Crystal	Space group	Method	Average DOS within approximately ±0.2 eV of the Fermi level [states/eV per atom]	Mean carrier speed at the Fermi energy [10⁵ m/s]
cubic Li₂PdAu	Fm3̄m, No. 225	r²SCAN+rVV10	0.213	11.08
beta-tin Si	I4₁/amd, No. 141	revPBE+D3(BJ)	0.347	12.53